Within r2SCAN, (100) cleavage with Sb replacing Si atoms at the fracture plane in Si (Fd3̄m) (Sb coverage 1.69 atoms nm⁻² or 1 per 4 primitive 1×1 cells, no net cell charge, cleavage through a 1.36 Å interlayer gap) (remark: not checked against measurements) is found to have a rigid ΔW_sep per Sb atom (doped minus pure crystal) of -3.11 eV, a critical cleavage stress σ_c for rigid separation of 31.5 GPa and a relative change in maximum cleavage stress compared with the pristine crystal of -6.6 %.